Computed values

Bi$_2$Cu$_2$O$_4$Pb$_2$SeTe (#129) by r2SCAN+rVV10 => modulus of rigidity 27 GPa, Young's modulus of elasticity 70 GPa
vanadium dioxide (#61) by DFT (r2SCAN) => modulus of rigidity 96 GPa, Young's modulus of elasticity 250 GPa
ordered HfSn$_{0.5}$Si$_{0.5}$ (#51) by DFT (r2SCAN) => modulus of rigidity 48 GPa, Young's modulus of elasticity 127 GPa
FeO(OH) (P-1) by r2SCAN+U => modulus of rigidity 33 GPa, Young's modulus of elasticity 89 GPa
Rb4AsBr3 (#4) by r2SCAN+rVV10 => modulus of rigidity 7 GPa, Young's modulus of elasticity 17 GPa
KRh4Ga5 (P4/nmm) by r2SCAN+rVV10 => modulus of rigidity 18 GPa, Young's modulus of elasticity 46 GPa
CuN$_4$O$_{12}$Pd (#4) by r2SCAN+U+rVV10 => modulus of rigidity 9 GPa, Young's modulus of elasticity 22 GPa
KPPt (#62) by DFT-PBEsol => modulus of rigidity 24 GPa, Young's modulus of elasticity 63 GPa